formula & case & theory & net spin on all the Au atoms [electrons] & net spin on all the C atoms [electrons] & net spin on all the Si atoms [electrons] \\
\hline
4H-SiC & Au at an interstitial site, 4H polytype, charge +2, spin 1/2, about Cs symmetry & r2SCAN on HSE06 geometries & 0.16 & 0.75 & 0.09 \\